Simulation summary

Compound, Symmetry, System, Method, Remark, Result
SnPbSi2O8, #44, -, PBEsol, -, hole conductivity effective mass (directional harmonic mean) 1.471 m₀
InGa5As6, #146, keeping the InGa5P6 lattice, PBEsol+D3, -, hole conductivity effective mass (directional harmonic mean) 0.165 m₀
Pb2HfSnO6, #107, at 4 GPa, AM05, -, hole conductivity effective mass (directional harmonic mean) 0.605 m₀
In2AlP2As, Imm2, -, LDA, -, hole conductivity effective mass (directional harmonic mean) 0.165 m₀
ordered Ge0.125Si0.875, #160, biaxially strained by +2% in the (0001) plane, GFN1-xTB (tight binding), -, hole conductivity effective mass (directional harmonic mean) 0.309 m₀; strain energy 9.340 meV per atom; ⟨σ∥⟩ (tension positive) 3.217 GPa
Na3HF2, #12, +1.6% [100] uniaxial strain, PBE, doubtful, hole conductivity effective mass (directional harmonic mean) 3.216 m₀
ordered Sc0.5In0.5N, #8, "-3.6% [100] uniaxial strain, lateral dimensions fixed", PBE, -, hole conductivity effective mass (directional harmonic mean) 0.948 m₀
ordered Zr0.75Ti0.25Se2, #25, -, LDA, doubtful: the gap is so narrow that the bands may be inverted, hole conductivity effective mass (directional harmonic mean) 0.237 m₀
antifluorite lithium oxide, -, at 6 GPa, PBEsol, -, hole conductivity effective mass (directional harmonic mean) 1.293 m₀
ordered Rb0.5K0.5AlH4, #65, -, LDA, doubtful, hole conductivity effective mass (directional harmonic mean) 0.748 m₀
ordered ScIn0.5Ga0.5O3, #164, -, PBE, -, hole conductivity effective mass (directional harmonic mean) 0.671 m₀; isotropic shear modulus μ (Hill approximation) 40.99 GPa; E_VRH 112.9 GPa; C11 230.4 GPa; C12 194.1 GPa
BaY2Ta2O9, #139, at 4 GPa, PBEsol, -, hole conductivity effective mass (directional harmonic mean) 1.494 m₀